{"formula": "bare (001) surface of monoclinic HfO2", "case": "etch step CHF3(g) → CHF2 (on 1 Hf and 1 O) + F (on 2 Hf) (CHF3 breaking its C-F bond), 1.06 nm² slab cell", "xc": "HSE06-D3(BJ)//r²SCAN+rVV10", "remark": "not checked against measurements; the surface is metastable, as it has a lower form", "initial-state adsorption energy E_ads (negative values indicate binding) [eV]": -0.51, "reaction energy referenced to the separated reactants [eV]": -3.06}
{"formula": "the reaction SiH2OH* → SiHOH* + H* on Mo(321)", "xc": "RPBE//rev-vdW-DF2", "remark": "not checked against measurements", "reaction energy at infinite separation of the adsorbed species [eV]": -0.45}
{"formula": "thermal ALD of NiSi2 on Si-terminated NiSi2(111) from Ni(iPr-dad)2, then SiCl4, then H2", "case": "doses: 10 Pa for 2 s then 100 Pa for 10 s then 100 Pa for 10 s, with 5 s purges, iPr-dad: 1,4-diisopropyl-1,4-diazabutadiene", "xc": "a mean-field microkinetic model on optB88-vdW//rev-vdW-DF2 (worse than guessing on published processes)", "remark": "this model missed its lab check; growth from the precursor alone may be false; the model has no sink for the precursor's carbon, so any that stays limits growth; no growth of NiSi2, with solid C favoured; that may be false, as this functional puts deposition too far uphill; not yet steady", "net Ni GPC at 300 °C [atoms/nm²]": 0.064, "net Si GPC at 300 °C [atoms/nm²]": 0.045}
{"formula": "a 4-layer stack of MoSe2 in AbA BcB AbA BcB stacking", "case": "sites lettered from the bottom, anions in capitals", "xc": "rev-vdW-DF2", "remark": "not checked against measurements", "Δz between the facing atomic planes of layers 1 and 2 (bottom layer = 1) [Å]": 3.153, "Δz between the facing atomic planes of layers 2 and 3 (bottom layer = 1) [Å]": 3.156, "Δz between the facing atomic planes of layers 3 and 4 (bottom layer = 1) [Å]": 3.156}
{"formula": "ScRh3C", "sg": "Pm-3m", "case": "r2SCAN structure", "xc": "HSE06 + Boltzmann transport with a constant relaxation time", "remark": "the same calculation in r2SCAN missed its lab check on Hall coefficients for a constant mean free path; its Fermi surface is small, so slight doping could change this greatly", "ordinary R_H (295 K, B → 0) [×10⁻¹⁰ m³/C]": 234}
{"formula": "a-InGaZnO4 at a low density of 5.53 g/cm³", "case": "O atom (bonded to 3 In and 1 Zn; 2.66 Å from the defect) at an O vacancy holding one H (charge -1; as H on metal; the missing O was bonded to 3 In and 1 Zn; nearest metals In at 1.7 Å, Zn at 2.0 Å, In at 2.5 Å, In at 2.7 Å and In at 2.8 Å)", "xc": "r²SCAN", "remark": "such values missed their lab check; a learned potential made the glass; it may ionize in a larger cell; metals trap two of the electrons, and in HSE06 such forms are almost never as stable as charge +1; the sign means little, as η is near 1", "C_Q(¹⁷O) [MHz]": 2.46, "quadrupolar asymmetry parameter η_Q": 0.91}
{"formula": "HfSi2", "sg": "Cmcm", "case": "jump of one host Hf atom into a neighboring Hf vacancy, 3.64 Å jump with fractional vector 0, 0, -1", "xc": "RPBE", "remark": "not checked against measurements; another atom leaves its site on the way", "migration barrier [eV]": 5.06}
{"formula": "P substituting for Si at the coincidence interface of C54 TiSi2(001) with Si-terminated 3C-SiC(111)", "case": "one solute atom per 0.59 nm², matched at 3:7 surface cells, rotated by 10.7°, SiC strained by 1.6% and 1%, with a the shortest axis and c the longest", "xc": "RPBE", "remark": "the same calculation in r2SCAN missed its lab check; an idealized interface, with no sites tried inside the SiC", "Rice-Wang embrittlement energy per solute atom, signed negative for embrittlers and positive for cohesion enhancers, solute ending up on the TiSi2 fracture surface [eV]": -0.49}
{"formula": "H interstitial in amorphous In-Ga-Zn-O (In:Ga:Zn = 2:1:3)", "case": "charge: -1, H–In bond: 1.75 Å, nearest O to H: 2.44 Å", "xc": "r²SCAN", "remark": "a learned potential made the glass; this method's wavenumbers just missed their lab check", "ω_max of H (harmonic) [cm⁻¹]": 1643, "QTAIM charge of H [e]": -0.38}
{"formula": "HfFCl2 → HfFCl + Cl (gas phase)", "xc": "CCSD(T)//ωB97X-D3(BJ)", "remark": "not checked against measurements; spin-contaminated", "ΔE_diss(0 K) [eV]": 5.10}
{"formula": "Si-Ge oxidation reaction of Si(GeH3)3-GeH3 (a molecular model of SiGe) with aqueous peroxyacetic acid", "case": "3 extra explicit waters, c(etchant) = 1 mol/L, oxidation in one step", "xc": "ωB97M-V/C-PCM//B3LYP-D4", "remark": "this method missed its lab check; ωB97M-V's barriers for Ge and SiGe are far above those from measured etch rates", "Gibbs energy of activation at 25 °C taken as the largest increase from the reactants or any preceding minimum [kJ/mol]": 138.7, "log10 k (Eyring, per bond, k in s⁻¹, 25 °C, 1 M etchant)": -11.5}
{"formula": "single interstitial Cu atom in a-Ta3N5", "case": "charge +2, Fermi level at the gap centre, ⟨lowest-energy site⟩ averaged over the simulation cells", "xc": "DD-PBE0 on r²SCAN geometries", "remark": "not checked against measurements; a learned potential made the glass", "solution energy relative to a free Cu atom [eV]": -3.37}